Relaxed structures from a DFT study of Cr on Ta's site at the 1/2⟨111⟩ screw dislocation in Ta (Im-3m)

They can include metastable forms and reference structures, such as a clean host or a free molecule. Learned potentials proposed many of the starting structures, and made any amorphous part.

The defect in the dipole's cell (CrTa404), relaxed in PBEsol with the first 222 atoms held:
405
Lattice="20.1175 -20.9409 1.3583 20.1175 20.9409 -1.3583 0 0 8.5265" pbc="T T T"
Ta 20.804 17.443 -1.094
Ta 11.43 10.471 -0.601
Ta 15.443 8.143 -0.408
Ta 15.443 12.799 -0.393
Ta 23.48 12.792 -0.355
Ta 19.456 10.471 -0.34
Ta 19.46 15.12 -0.248
Ta 6.075 5.815 -0.018
Ta 19.476 19.778 -0.01
Ta 15.485 -1.178 0.117
Ta 10.098 3.543 0.249
Ta 4.705 -1.177 0.336
Ta 10.095 8.146 0.263
Ta 11.452 -3.509 0.509
Ta 14.115 5.815 0.529
Ta 14.104 10.471 0.475
Ta 26.17 12.791 0.496
Ta 11.443 -8.153 0.598
Ta 18.118 8.146 0.607
Ta 18.118 12.797 0.62
Ta 8.746 1.156 0.714
Ta 4.737 3.485 0.741
Ta 22.138 15.115 0.682
Ta 18.13 17.451 0.797
Ta 7.401 -5.836 0.891
Ta 14.124 1.143 0.868
Ta 8.749 5.826 1.104
Ta 18.167 -15.114 1.217
Ta 18.168 -5.827 1.238
Ta 3.366 -3.504 1.169
Ta 7.351 -1.213 1.179
Ta 22.187 -12.796 1.279
Ta 18.167 -10.471 1.303
Ta 14.141 -3.52 1.258
Ta 26.201 -10.47 1.424
Ta 14.135 -8.151 1.41
Ta 12.771 8.145 1.365
Ta 3.385 1.16 1.489
Ta 12.771 3.489 1.484
Ta 16.779 10.472 1.513
Ta 10.095 -5.832 1.634
Ta 10.096 -1.192 1.639
Ta 16.785 5.818 1.579
Ta 20.796 12.794 1.581
Ta 16.786 15.125 1.607
Ta 24.825 15.109 1.56
Ta 20.804 17.443 1.748
Ta 20.829 -19.777 1.908
Ta 7.421 3.49 1.853
Ta 6.049 -3.521 2.023
Ta 20.845 -15.119 2.147
Ta 16.823 -3.507 2.117
Ta 12.84 -1.213 2.105
Ta 20.849 -10.471 2.239
Ta 11.442 5.825 2.249
Ta 11.43 10.471 2.241
Ta 16.825 -12.791 2.253
Ta 24.862 -12.799 2.291
Ta 16.826 -8.151 2.261
Ta 2.035 -1.172 2.281
Ta 12.789 -5.837 2.379
Ta 6.066 1.143 2.444
Ta 15.443 8.143 2.435
Ta 15.443 12.799 2.449
Ta 28.875 -10.47 2.5
Ta 19.456 10.471 2.502
Ta 23.48 12.792 2.488
Ta 11.444 1.152 2.59
Ta 15.453 3.483 2.594
Ta 19.46 15.12 2.594
Ta 8.746 -8.153 2.663
Ta 8.739 -3.509 2.764
Ta 6.075 5.815 2.825
Ta 19.476 19.778 2.833
Ta 19.501 -17.442 2.993
Ta 15.485 -1.178 2.959
Ta 23.519 -15.124 3.134
Ta 10.098 3.543 3.091
Ta 10.095 8.146 3.105
Ta 19.509 -12.793 3.16
Ta 23.526 -10.471 3.228
Ta 19.508 -8.149 3.173
Ta 15.482 -5.833 3.197
Ta 4.705 -1.177 3.178
Ta 15.481 -10.47 3.261
Ta 14.104 10.471 3.317
Ta 26.17 12.791 3.339
Ta 27.534 -12.796 3.361
Ta 11.443 -8.153 3.44
Ta 11.452 -3.509 3.352
Ta 14.115 5.815 3.371
Ta 18.118 8.146 3.449
Ta 18.118 12.796 3.462
Ta 22.138 15.115 3.524
Ta 8.746 1.156 3.556
Ta 4.737 3.485 3.583
Ta 18.13 17.451 3.639
Ta 7.401 -5.836 3.733
Ta 14.124 1.143 3.71
Ta 22.175 -17.45 3.944
Ta 8.749 5.826 3.946
Ta 3.366 -3.504 4.011
Ta 7.351 -1.213 4.021
Ta 18.167 -15.114 4.059
Ta 22.187 -12.796 4.121
Ta 18.167 -10.471 4.145
Ta 18.168 -5.827 4.08
Ta 14.141 -3.52 4.1
Ta 12.771 8.145 4.207
Ta 26.201 -10.47 4.266
Ta 14.135 -8.151 4.252
Ta 3.385 1.16 4.331
Ta 12.771 3.489 4.326
Ta 16.785 5.818 4.422
Ta 16.779 10.472 4.355
Ta 20.796 12.794 4.423
Ta 16.786 15.125 4.449
Ta 24.825 15.109 4.402
Ta 10.095 -5.832 4.476
Ta 10.096 -1.192 4.481
Ta 20.804 17.443 4.59
Ta 7.421 3.49 4.695
Ta 20.829 -19.777 4.751
Ta 6.049 -3.521 4.865
Ta 12.84 -1.213 4.947
Ta 20.845 -15.119 4.989
Ta 16.823 -3.507 4.959
Ta 16.824 -12.791 5.095
Ta 24.862 -12.799 5.134
Ta 20.849 -10.471 5.081
Ta 16.826 -8.151 5.103
Ta 2.035 -1.172 5.123
Ta 11.441 5.825 5.091
Ta 11.43 10.471 5.083
Ta 12.789 -5.837 5.221
Ta 28.875 -10.47 5.342
Ta 6.066 1.143 5.286
Ta 15.443 8.143 5.277
Ta 19.456 10.471 5.344
Ta 15.443 12.799 5.292
Ta 23.48 12.792 5.33
Ta 11.444 1.152 5.432
Ta 15.453 3.483 5.436
Ta 19.46 15.12 5.436
Ta 8.746 -8.153 5.505
Ta 8.739 -3.509 5.606
Ta 6.075 5.815 5.667
Ta 19.476 19.778 5.675
Ta 19.501 -17.442 5.835
Ta 15.485 -1.178 5.801
Ta 10.098 3.543 5.934
Ta 10.094 8.146 5.947
Ta 23.519 -15.124 5.976
Ta 19.509 -12.793 6.002
Ta 19.508 -8.149 6.015
Ta 15.482 -5.833 6.039
Ta 4.705 -1.177 6.02
Ta 15.481 -10.47 6.103
Ta 23.526 -10.471 6.07
Ta 27.534 -12.796 6.204
Ta 11.452 -3.509 6.194
Ta 14.115 5.815 6.213
Ta 14.104 10.471 6.159
Ta 26.17 12.791 6.181
Ta 11.443 -8.153 6.282
Ta 18.118 8.146 6.291
Ta 18.118 12.796 6.304
Ta 8.746 1.156 6.398
Ta 4.736 3.485 6.425
Ta 22.138 15.115 6.365
Ta 18.13 17.451 6.481
Ta 7.401 -5.836 6.575
Ta 14.124 1.143 6.553
Ta 22.175 -17.45 6.786
Ta 8.749 5.826 6.788
Ta 18.167 -15.114 6.901
Ta 18.168 -5.827 6.922
Ta 3.366 -3.504 6.854
Ta 14.141 -3.52 6.942
Ta 7.351 -1.213 6.863
Ta 22.187 -12.796 6.963
Ta 18.167 -10.471 6.987
Ta 12.771 8.145 7.049
Ta 26.201 -10.47 7.108
Ta 14.135 -8.151 7.094
Ta 3.385 1.16 7.173
Ta 12.771 3.489 7.168
Ta 16.779 10.472 7.197
Ta 24.825 15.109 7.244
Ta 10.095 -5.832 7.318
Ta 10.096 -1.192 7.323
Ta 16.785 5.818 7.263
Ta 20.796 12.794 7.264
Ta 16.786 15.125 7.291
Ta 7.421 3.49 7.536
Ta 20.829 -19.777 7.593
Ta 6.049 -3.521 7.707
Ta 20.845 -15.119 7.831
Ta 16.823 -3.507 7.802
Ta 12.839 -1.213 7.789
Ta 16.824 -12.791 7.938
Ta 20.849 -10.471 7.924
Ta 16.826 -8.151 7.946
Ta 11.442 5.825 7.933
Ta 24.862 -12.799 7.976
Ta 2.035 -1.172 7.965
Ta 12.789 -5.837 8.063
Ta 6.066 1.143 8.128
Ta 28.875 -10.47 8.185
Ta 8.746 -8.153 8.347
Ta 11.444 1.152 8.274
Ta 15.453 3.483 8.277
Ta 8.739 -3.509 8.448
Ta 19.501 -17.442 8.678
Ta 23.519 -15.124 8.819
Ta 19.508 -12.793 8.845
Ta 15.481 -10.47 8.946
Ta 23.526 -10.471 8.913
Ta 19.508 -8.149 8.858
Ta 15.482 -5.833 8.882
Ta 27.534 -12.796 9.046
Ta 22.175 -17.45 9.629
Ta 27.516 10.468 -0.532
Ta 23.484 8.145 -0.364
Ta 19.465 5.819 -0.274
Ta 23.504 3.495 -0.218
Ta 19.484 1.164 -0.063
Ta 34.246 3.514 -0.124
Ta 30.078 1.214 0.286
Ta 30.207 5.828 0.273
Ta 27.532 -3.464 0.405
Ta 36.913 -1.157 0.409
Ta 27.535 -8.139 0.534
Ta 26.171 8.142 0.489
Ta 26.217 3.443 0.615
Ta 22.139 10.47 0.595
Ta 32.906 1.217 0.703
Ta 22.148 5.821 0.66
Ta 31.557 -5.82 0.796
Ta 18.134 3.49 0.757
Ta 22.162 1.173 0.877
Ta 18.158 -1.171 1.025
Ta 26.194 -1.095 0.998
Ta 32.9 5.833 1.01
Ta 22.181 -3.487 1.142
Ta 35.562 -3.479 1.157
Ta 31.53 -1.14 1.172
Ta 22.188 -8.145 1.292
Ta 28.863 8.146 1.304
Ta 14.134 -12.792 1.403
Ta 26.192 -5.807 1.367
Ta 28.851 3.517 1.409
Ta 12.771 12.798 1.381
Ta 24.837 5.81 1.533
Ta 24.825 10.467 1.479
Ta 10.092 -10.472 1.63
Ta 30.211 -8.142 1.636
Ta 35.585 1.177 1.557
Ta 20.801 8.146 1.567
Ta 30.214 -3.545 1.664
Ta 20.813 3.496 1.712
Ta 16.806 1.158 1.83
Ta 24.824 1.178 1.795
Ta 34.23 -5.811 1.918
Ta 20.837 -1.16 1.967
Ta 31.556 3.503 1.983
Ta 16.817 -17.438 2.086
Ta 24.858 -3.473 2.136
Ta 28.862 -1.159 2.133
Ta 31.559 8.155 2.081
Ta 20.848 -5.821 2.172
Ta 24.863 -8.141 2.305
Ta 34.229 -1.136 2.289
Ta 27.516 10.466 2.31
Ta 12.788 -10.471 2.43
Ta 27.518 5.823 2.363
Ta 28.863 -5.822 2.493
Ta 38.267 1.172 2.458
Ta 23.485 8.143 2.477
Ta 27.488 1.208 2.559
Ta 23.496 3.502 2.626
Ta 19.464 5.82 2.567
Ta 34.255 3.522 2.715
Ta 19.48 1.165 2.782
Ta 32.886 -3.486 2.889
Ta 23.515 -1.155 2.912
Ta 19.505 -3.496 3.03
Ta 30.2 1.187 3.121
Ta 30.21 5.832 3.121
Ta 15.479 -15.11 3.18
Ta 23.522 -5.814 3.16
Ta 36.918 -1.158 3.249
Ta 27.533 -3.487 3.253
Ta 26.171 8.145 3.329
Ta 27.535 -8.142 3.375
Ta 22.14 10.469 3.436
Ta 32.951 1.217 3.548
Ta 26.181 3.5 3.474
Ta 22.143 5.825 3.502
Ta 31.557 -5.822 3.641
Ta 18.133 3.49 3.6
Ta 22.164 1.171 3.724
Ta 18.157 -1.171 3.867
Ta 26.197 -1.13 3.857
Ta 32.906 5.836 3.851
Ta 22.178 -3.487 3.981
Ta 35.567 -3.483 4
Ta 31.561 -1.158 4.019
Ta 22.188 -8.144 4.133
Ta 28.862 8.152 4.147
Ta 14.135 -12.79 4.245
Ta 26.192 -5.814 4.21
Ta 28.853 3.491 4.25
Ta 12.77 12.8 4.223
Ta 24.826 10.469 4.321
Ta 35.599 1.177 4.4
Ta 24.831 5.824 4.381
Ta 20.799 8.148 4.409
Ta 10.093 -10.47 4.472
Ta 30.212 -8.144 4.48
Ta 30.205 -3.539 4.504
Ta 24.848 1.177 4.635
Ta 20.809 3.497 4.555
Ta 16.807 1.158 4.673
Ta 34.23 -5.814 4.761
Ta 20.836 -1.16 4.811
Ta 31.567 3.512 4.822
Ta 16.823 -17.437 4.927
Ta 31.558 8.152 4.923
Ta 20.847 -5.82 5.014
Ta 24.854 -3.481 4.978
Ta 28.862 -1.136 4.969
Ta 24.863 -8.142 5.148
Ta 34.238 -1.145 5.135
Ta 27.523 5.826 5.205
Ta 27.517 10.468 5.154
Ta 12.789 -10.471 5.273
Ta 28.864 -5.822 5.336
Ta 38.27 1.172 5.3
Ta 23.482 8.148 5.317
Ta 19.464 5.82 5.411
Ta 23.494 3.5 5.464
Ta 19.486 1.164 5.623
Ta 27.483 1.198 5.563
Ta 34.256 3.522 5.558
Ta 32.876 -3.484 5.735
Ta 23.516 -1.15 5.755
Ta 19.507 -3.495 5.874
Ta 15.48 -15.109 6.024
Ta 23.52 -5.817 6.001
Ta 30.22 1.198 5.957
Ta 30.205 5.824 5.963
Ta 27.536 -3.475 6.093
Ta 36.917 -1.16 6.092
Ta 27.535 -8.141 6.219
Ta 26.172 8.143 6.172
Ta 26.168 3.519 6.315
Ta 22.146 5.821 6.344
Ta 22.139 10.47 6.279
Ta 32.962 1.211 6.389
Ta 18.135 3.489 6.442
Ta 31.55 -5.814 6.484
Ta 22.18 1.173 6.571
Ta 18.158 -1.17 6.709
Ta 26.174 -1.145 6.698
Ta 32.899 5.833 6.695
Ta 22.183 -3.486 6.825
Ta 35.561 -3.48 6.843
Ta 31.532 -1.144 6.865
Ta 22.189 -8.144 6.976
Ta 28.864 8.149 6.986
Ta 14.134 -12.79 7.089
Ta 26.192 -5.808 7.052
Ta 28.819 3.476 7.109
Ta 12.77 12.8 7.064
Ta 35.596 1.175 7.246
Ta 24.829 5.825 7.227
Ta 24.825 10.468 7.163
Ta 10.094 -10.47 7.314
Ta 30.211 -8.14 7.321
Ta 30.184 -3.506 7.349
Ta 20.8 8.146 7.251
Ta 20.815 3.493 7.397
Ta 16.807 1.158 7.514
Ta 24.916 1.173 7.496
Ta 34.226 -5.81 7.601
Ta 20.838 -1.159 7.65
Ta 31.545 3.5 7.672
Ta 16.82 -17.437 7.771
Ta 24.855 -3.477 7.826
Ta 28.781 -1.055 7.807
Ta 31.558 8.152 7.765
Ta 20.848 -5.819 7.856
Ta 24.864 -8.14 7.99
Ta 34.221 -1.136 7.98
Ta 27.518 5.822 8.048
Ta 12.788 -10.471 8.115
Ta 38.267 1.172 8.143
Ta 28.865 -5.811 8.177
Cr 27.431 1.229 8.324
Ta 32.871 -3.479 8.571
Ta 23.516 -1.15 8.597
Ta 19.505 -3.496 8.715
Ta 23.521 -5.815 8.844
Ta 15.478 -15.111 8.865

The defect in the dipole's cell (CrTa404), relaxed in PBEsol with the first 222 atoms held:
405
Lattice="20.1175 -20.9409 1.3583 20.1175 20.9409 -1.3583 0 0 8.5265" pbc="T T T"
Ta 20.804 17.443 -1.094
Ta 27.516 10.471 -0.531
Ta 23.479 8.151 -0.363
Ta 23.48 12.792 -0.355
Ta 19.458 5.823 -0.274
Ta 19.456 10.471 -0.34
Ta 19.476 1.164 -0.065
Ta 19.476 19.778 -0.01
Ta 15.485 -1.178 0.117
Ta 10.098 3.543 0.249
Ta 4.705 -1.177 0.336
Ta 30.211 5.833 0.265
Ta 11.452 -3.509 0.509
Ta 26.17 8.152 0.489
Ta 26.17 12.791 0.496
Ta 11.443 -8.153 0.598
Ta 18.118 8.146 0.607
Ta 22.138 10.472 0.596
Ta 8.746 1.156 0.714
Ta 4.737 3.485 0.741
Ta 22.137 5.828 0.661
Ta 22.138 15.115 0.682
Ta 18.129 3.491 0.756
Ta 7.401 -5.836 0.891
Ta 14.124 1.143 0.868
Ta 18.154 -1.172 1.024
Ta 32.905 5.837 1.008
Ta 18.167 -15.114 1.217
Ta 3.366 -3.504 1.169
Ta 7.351 -1.213 1.179
Ta 18.167 -10.471 1.303
Ta 14.141 -3.52 1.258
Ta 28.863 8.154 1.301
Ta 14.135 -12.79 1.402
Ta 14.135 -8.151 1.41
Ta 3.385 1.16 1.489
Ta 12.771 3.489 1.484
Ta 24.823 5.833 1.543
Ta 24.824 10.471 1.48
Ta 10.094 -10.47 1.628
Ta 10.095 -5.832 1.634
Ta 10.096 -1.192 1.639
Ta 16.785 5.818 1.579
Ta 20.797 8.15 1.568
Ta 20.796 12.794 1.581
Ta 24.825 15.109 1.56
Ta 20.803 3.499 1.711
Ta 20.804 17.443 1.748
Ta 16.803 1.158 1.829
Ta 20.829 -19.777 1.908
Ta 7.421 3.49 1.853
Ta 6.049 -3.521 2.023
Ta 16.822 -17.436 2.087
Ta 20.845 -15.119 2.147
Ta 16.823 -3.507 2.117
Ta 12.84 -1.213 2.105
Ta 31.56 8.154 2.078
Ta 16.825 -12.791 2.253
Ta 16.826 -8.151 2.261
Ta 2.035 -1.172 2.281
Ta 27.516 10.471 2.311
Ta 12.789 -10.47 2.43
Ta 12.789 -5.837 2.379
Ta 6.066 1.143 2.444
Ta 27.517 5.838 2.362
Ta 38.271 1.172 2.46
Ta 23.479 8.151 2.48
Ta 19.456 10.471 2.502
Ta 23.48 12.792 2.488
Ta 11.444 1.152 2.59
Ta 15.453 3.483 2.594
Ta 19.458 5.823 2.568
Ta 8.746 -8.153 2.663
Ta 8.739 -3.509 2.764
Ta 19.476 1.164 2.777
Ta 19.476 19.778 2.833
Ta 19.501 -17.442 2.993
Ta 15.485 -1.178 2.959
Ta 10.098 3.543 3.091
Ta 30.211 5.833 3.107
Ta 15.48 -15.108 3.181
Ta 19.509 -12.793 3.16
Ta 15.482 -5.833 3.197
Ta 4.705 -1.177 3.178
Ta 15.481 -10.47 3.261
Ta 26.17 8.152 3.331
Ta 26.17 12.791 3.339
Ta 11.443 -8.153 3.44
Ta 11.452 -3.509 3.352
Ta 18.118 8.146 3.449
Ta 22.138 10.472 3.438
Ta 22.137 5.828 3.503
Ta 22.138 15.115 3.524
Ta 8.746 1.156 3.556
Ta 4.737 3.485 3.583
Ta 18.129 3.491 3.598
Ta 7.401 -5.836 3.733
Ta 14.124 1.143 3.71
Ta 32.905 5.837 3.85
Ta 22.175 -17.45 3.944
Ta 18.154 -1.172 3.866
Ta 3.366 -3.504 4.011
Ta 7.351 -1.213 4.021
Ta 18.167 -15.114 4.059
Ta 18.167 -10.471 4.145
Ta 14.141 -3.52 4.1
Ta 28.863 8.154 4.143
Ta 14.135 -12.79 4.245
Ta 14.135 -8.151 4.252
Ta 3.385 1.16 4.331
Ta 12.771 3.489 4.326
Ta 24.824 10.471 4.322
Ta 16.785 5.818 4.422
Ta 24.823 5.833 4.386
Ta 20.797 8.15 4.41
Ta 20.796 12.794 4.423
Ta 24.825 15.109 4.402
Ta 10.094 -10.47 4.47
Ta 10.095 -5.832 4.476
Ta 10.096 -1.192 4.481
Ta 20.803 3.499 4.553
Ta 20.804 17.443 4.59
Ta 16.803 1.158 4.671
Ta 7.421 3.49 4.695
Ta 20.829 -19.777 4.751
Ta 16.822 -17.436 4.93
Ta 6.049 -3.521 4.865
Ta 12.84 -1.213 4.947
Ta 31.56 8.154 4.92
Ta 20.845 -15.119 4.989
Ta 16.823 -3.507 4.959
Ta 16.824 -12.791 5.095
Ta 16.826 -8.151 5.103
Ta 2.035 -1.172 5.123
Ta 12.789 -5.837 5.221
Ta 27.517 5.837 5.204
Ta 27.516 10.471 5.153
Ta 12.789 -10.47 5.272
Ta 6.066 1.143 5.286
Ta 38.271 1.172 5.302
Ta 23.479 8.151 5.322
Ta 19.456 10.471 5.344
Ta 23.48 12.792 5.33
Ta 11.444 1.152 5.432
Ta 15.453 3.483 5.436
Ta 19.458 5.823 5.41
Ta 8.746 -8.153 5.505
Ta 8.739 -3.509 5.606
Ta 19.476 1.164 5.619
Ta 19.476 19.778 5.675
Ta 19.501 -17.442 5.835
Ta 15.485 -1.178 5.801
Ta 10.098 3.543 5.934
Ta 30.211 5.833 5.949
Ta 15.48 -15.108 6.023
Ta 19.509 -12.793 6.002
Ta 15.482 -5.833 6.039
Ta 4.705 -1.177 6.02
Ta 15.481 -10.47 6.103
Ta 11.452 -3.509 6.194
Ta 26.17 8.152 6.173
Ta 26.17 12.791 6.181
Ta 11.443 -8.153 6.282
Ta 22.137 5.828 6.345
Ta 18.118 8.146 6.291
Ta 22.138 10.472 6.28
Ta 8.746 1.156 6.398
Ta 4.736 3.485 6.425
Ta 18.129 3.491 6.441
Ta 22.138 15.115 6.365
Ta 7.401 -5.836 6.575
Ta 14.124 1.143 6.553
Ta 18.154 -1.172 6.708
Ta 32.905 5.837 6.692
Ta 22.175 -17.45 6.786
Ta 18.167 -15.114 6.901
Ta 3.366 -3.504 6.854
Ta 14.141 -3.52 6.942
Ta 7.351 -1.213 6.863
Ta 18.167 -10.471 6.987
Ta 28.863 8.154 6.985
Ta 14.135 -12.79 7.087
Ta 14.135 -8.151 7.094
Ta 3.385 1.16 7.173
Ta 12.771 3.489 7.168
Ta 24.823 5.833 7.227
Ta 24.824 10.471 7.163
Ta 24.825 15.109 7.244
Ta 10.094 -10.47 7.313
Ta 10.095 -5.832 7.318
Ta 10.096 -1.192 7.323
Ta 16.785 5.818 7.263
Ta 20.797 8.15 7.252
Ta 20.796 12.794 7.264
Ta 20.803 3.499 7.395
Ta 16.803 1.158 7.513
Ta 7.421 3.49 7.536
Ta 20.829 -19.777 7.593
Ta 6.049 -3.521 7.707
Ta 16.822 -17.436 7.772
Ta 20.845 -15.119 7.831
Ta 16.823 -3.507 7.802
Ta 12.839 -1.213 7.789
Ta 31.56 8.154 7.762
Ta 16.824 -12.791 7.938
Ta 16.826 -8.151 7.946
Ta 2.035 -1.172 7.965
Ta 27.517 5.838 8.046
Ta 12.789 -10.47 8.114
Ta 12.789 -5.837 8.063
Ta 6.066 1.143 8.128
Ta 38.271 1.173 8.144
Ta 8.746 -8.153 8.347
Ta 11.444 1.152 8.274
Ta 15.453 3.483 8.277
Ta 8.739 -3.509 8.448
Ta 19.501 -17.442 8.678
Ta 19.508 -12.793 8.845
Ta 15.48 -15.108 8.865
Ta 15.481 -10.47 8.946
Ta 15.482 -5.833 8.882
Ta 22.175 -17.45 9.629
Ta 11.426 10.481 -0.598
Ta 15.441 8.146 -0.406
Ta 15.437 12.802 -0.392
Ta 23.484 3.505 -0.22
Ta 19.458 15.12 -0.249
Ta 34.255 3.52 -0.124
Ta 6.076 5.82 -0.019
Ta 30.206 1.181 0.269
Ta 10.093 8.156 0.266
Ta 27.577 -3.58 0.399
Ta 36.917 -1.161 0.408
Ta 14.114 5.817 0.531
Ta 14.097 10.476 0.479
Ta 26.167 3.515 0.637
Ta 18.116 12.797 0.62
Ta 32.954 1.213 0.721
Ta 31.5 -5.825 0.77
Ta 18.129 17.451 0.795
Ta 22.156 1.169 0.874
Ta 26.196 -1.169 1.019
Ta 22.183 -3.493 1.143
Ta 8.749 5.83 1.103
Ta 18.17 -5.827 1.238
Ta 35.564 -3.488 1.157
Ta 31.562 -1.158 1.193
Ta 22.191 -12.793 1.278
Ta 22.196 -8.142 1.294
Ta 26.214 -10.449 1.413
Ta 26.189 -5.816 1.38
Ta 28.853 3.506 1.389
Ta 12.77 8.146 1.37
Ta 12.765 12.805 1.383
Ta 16.776 10.473 1.513
Ta 30.216 -8.142 1.648
Ta 35.6 1.177 1.562
Ta 16.781 15.125 1.606
Ta 30.211 -3.537 1.669
Ta 24.827 1.171 1.777
Ta 34.218 -5.814 1.91
Ta 20.832 -1.165 1.963
Ta 31.565 3.506 1.978
Ta 24.864 -3.487 2.144
Ta 20.853 -10.469 2.238
Ta 20.848 -5.822 2.176
Ta 28.857 -1.161 2.151
Ta 11.427 10.478 2.25
Ta 24.868 -12.791 2.288
Ta 24.875 -8.139 2.305
Ta 34.238 -1.146 2.297
Ta 11.441 5.827 2.251
Ta 28.859 -5.821 2.427
Ta 15.442 8.145 2.436
Ta 15.441 12.799 2.448
Ta 28.873 -10.456 2.501
Ta 27.466 1.208 2.629
Ta 23.484 3.505 2.622
Ta 19.458 15.12 2.593
Ta 34.255 3.52 2.719
Ta 6.076 5.817 2.824
Ta 32.881 -3.493 2.894
Ta 23.506 -1.16 2.907
Ta 19.504 -3.498 3.031
Ta 23.521 -15.121 3.133
Ta 30.205 1.19 3.112
Ta 10.094 8.15 3.109
Ta 23.531 -10.468 3.223
Ta 19.511 -8.15 3.174
Ta 23.523 -5.819 3.169
Ta 27.541 -3.5 3.249
Ta 36.919 -1.16 3.251
Ta 14.1 10.474 3.323
Ta 27.536 -12.792 3.359
Ta 27.543 -8.127 3.369
Ta 14.113 5.818 3.373
Ta 26.166 3.519 3.48
Ta 18.116 12.796 3.462
Ta 31.542 -5.821 3.631
Ta 32.953 1.211 3.563
Ta 18.129 17.451 3.638
Ta 22.152 1.172 3.716
Ta 26.182 -1.151 3.863
Ta 8.749 5.83 3.947
Ta 22.178 -3.49 3.986
Ta 35.568 -3.483 3.998
Ta 31.555 -1.164 4.035
Ta 22.189 -12.794 4.12
Ta 22.19 -8.145 4.137
Ta 18.17 -5.827 4.081
Ta 26.205 -5.813 4.222
Ta 28.855 3.509 4.233
Ta 12.766 8.152 4.212
Ta 12.76 12.801 4.228
Ta 26.205 -10.463 4.26
Ta 35.6 1.176 4.405
Ta 16.775 10.473 4.357
Ta 16.784 15.125 4.447
Ta 30.204 -8.129 4.487
Ta 30.197 -3.551 4.509
Ta 24.822 1.178 4.618
Ta 34.227 -5.814 4.755
Ta 20.832 -1.165 4.807
Ta 31.567 3.504 4.821
Ta 20.852 -5.822 5.017
Ta 24.854 -3.489 4.985
Ta 28.856 -1.154 4.992
Ta 24.865 -12.797 5.129
Ta 20.853 -10.469 5.082
Ta 24.868 -8.134 5.148
Ta 34.234 -1.149 5.14
Ta 11.44 5.829 5.093
Ta 11.418 10.492 5.097
Ta 28.878 -10.457 5.343
Ta 15.44 8.146 5.278
Ta 15.436 12.803 5.292
Ta 28.868 -5.824 5.399
Ta 19.458 15.12 5.436
Ta 27.466 1.212 5.471
Ta 23.483 3.506 5.464
Ta 34.255 3.517 5.562
Ta 32.871 -3.495 5.735
Ta 6.077 5.82 5.666
Ta 23.507 -1.161 5.751
Ta 19.504 -3.499 5.873
Ta 23.521 -15.122 5.975
Ta 19.511 -8.149 6.016
Ta 23.536 -5.817 6.014
Ta 30.206 1.18 5.955
Ta 10.093 8.158 5.95
Ta 23.535 -10.466 6.068
Ta 27.528 -3.486 6.088
Ta 36.917 -1.161 6.093
Ta 27.537 -12.786 6.202
Ta 27.532 -8.141 6.209
Ta 14.113 5.817 6.215
Ta 14.096 10.477 6.163
Ta 26.167 3.518 6.323
Ta 18.115 12.796 6.304
Ta 32.947 1.2 6.405
Ta 31.559 -5.829 6.472
Ta 18.127 17.451 6.48
Ta 22.154 1.17 6.559
Ta 26.185 -1.147 6.708
Ta 22.182 -3.493 6.828
Ta 35.561 -3.486 6.84
Ta 8.749 5.831 6.788
Ta 18.17 -5.827 6.923
Ta 31.538 -1.189 6.875
Ta 22.19 -12.793 6.962
Ta 22.194 -8.142 6.977
Ta 26.207 -10.459 7.108
Ta 26.256 -5.815 7.085
Ta 28.854 3.504 7.075
Ta 12.768 8.151 7.053
Ta 12.758 12.807 7.068
Ta 35.597 1.174 7.247
Ta 16.776 10.473 7.198
Ta 30.17 -8.061 7.347
Ta 16.782 15.125 7.29
Ta 30.164 -3.638 7.369
Ta 24.826 1.173 7.464
Ta 34.223 -5.814 7.603
Ta 20.833 -1.165 7.649
Ta 31.565 3.502 7.662
Ta 24.868 -3.496 7.829
Ta 28.868 -1.188 7.841
Ta 20.853 -10.469 7.923
Ta 20.851 -5.822 7.859
Ta 11.44 5.829 7.935
Ta 24.867 -12.792 7.973
Ta 24.878 -8.131 7.991
Ta 34.23 -1.15 7.979
Ta 28.876 -10.443 8.185
Cr 28.865 -5.812 8.176
Ta 27.473 1.196 8.315
Ta 32.87 -3.499 8.576
Ta 23.512 -1.164 8.594
Ta 19.506 -3.499 8.715
Ta 23.521 -15.122 8.817
Ta 23.528 -5.817 8.847
Ta 23.535 -10.465 8.911
Ta 19.512 -8.149 8.858
Ta 27.537 -12.784 9.045
Ta 27.578 -8.059 9.035
